1. β-Ga2O3 (C2/m), interstitial W, in the growth that favours it most, with chemical potentials relative to the elements of 0 eV for W: r²SCAN with HSE06 band edges (remark: a lower state may be missing; not checked against measurements) defect formation energy at the valence band maximum (q = +2) -0.59 eV
2. zinc-blende BP (F4̄3m), Na on the B site, optimal growth conditions for doping, Na at -0.43 eV and B at -0.37 eV on a chemical-potential scale where the pure elements are 0: r²SCAN with HSE06 band edges (remark: not converged with the cell's size; not checked against measurements) defect formation energy at the valence band maximum (q = +2) 5.71 eV, defect formation energy at the valence band maximum (q = +1) 5.86 eV, defect formation energy at the valence band maximum (q = 0) 6.54 eV, defect formation energy at the valence band maximum (q = -1) 7.97 eV, defect formation energy at the valence band maximum (q = -2) 9.92 eV, defect formation enthalpy with the Fermi energy at midgap 6.54 eV
3. bixbyite In₂O₃ (Ia3̄), Mn on the In site, Wyckoff 24d, CN = 6 (O), d_avg = 2.19 Å, optimal growth conditions for incorporation, μ_Mn = μ_Mn(element) + (-2.98 eV), μ_In = μ_In(element) + (-2.22 eV): r²SCAN with HSE06 band edges (remark: not converged with the cell's size; the defect may not keep this charge in a larger cell; not checked against measurements) defect formation energy at the valence band maximum (q = +3) -2.12 eV
4. sinoite (Si₂ON₂), Al on the Si site, optimal growth conditions for doping, Al at -2.48 eV and Si at -1.6 eV on a chemical-potential scale where the pure elements are 0: r²SCAN with HSE06 band edges (remark: not checked against measurements) defect formation energy at the valence band maximum (q = -1) 3.89 eV, defect formation enthalpy with the Fermi energy at midgap 0.58 eV
5. 3C-SiC (F-43m), Ge on C's site, in the growth that favours it most, with chemical potentials relative to the elements of 0 eV for Ge and -0.59 eV for C: r²SCAN with HSE06 band edges (remark: not converged with the cell's size; not checked against measurements) defect formation energy at the valence band maximum (q = +1) 3.40 eV, defect formation energy at the valence band maximum (q = 0) 4.06 eV, defect formation enthalpy with the Fermi energy at midgap 4.06 eV
6. rutile MgF₂ (P4₂/mnm), Zr on the Mg site, optimal growth conditions for doping, Zr at 0 eV and Mg at -1.38 eV on a chemical-potential scale where the pure elements are 0: r²SCAN with HSE06 band edges (remark: not checked against measurements) defect formation energy at the valence band maximum (q = +1) -5.25 eV, defect formation energy at the valence band maximum (q = 0) 2.54 eV, defect formation energy at the valence band maximum (q = -1) 12.14 eV, defect formation energy at the valence band maximum (q = -2) 21.78 eV
7. cubic SrTiO3 (Pm-3m), Sn on Sr's site, in the growth that favours it most, with chemical potentials relative to the elements of 0 eV for Sn and -4.45 eV for Sr: r²SCAN with HSE06 band edges (remark: not checked against measurements) defect formation energy at the valence band maximum (q = +2) -3.40 eV, defect formation energy at the valence band maximum (q = +1) -0.93 eV, defect formation energy at the valence band maximum (q = 0) 0.74 eV, defect formation enthalpy with the Fermi energy at midgap -0.06 eV
8. Si, Al interstitial, growth conditions chosen to minimise the dopant's formation energy, Al chemical potential 0 eV referenced to the element: r²SCAN with HSE06 band edges (remark: a lower state may be missing; not checked against measurements) defect formation energy at the valence band maximum (q = +2) 1.98 eV, defect formation energy at the valence band maximum (q = +1) 2.22 eV, defect formation enthalpy with the Fermi energy at midgap 2.79 eV